Calculated properties

Compound  System  Functional  Remark  Mean ICOHP of the intact back bonds to In before the modification (surface O bonded to 1 H of the added atoms) [eV]  Mean ICOHP of the intact back bonds to In after the modification (surface O bonded to 1 H of the added atoms) [eV]
bixbyite-type In₂O₃(111) with 3.4 HF per nm² adsorbed on the clean surface  cell area 1.78 nm²  r2SCAN+rVV10  a rebuilt layer, which a real surface needn't reach; from a provisional projection  -4.11  -2.91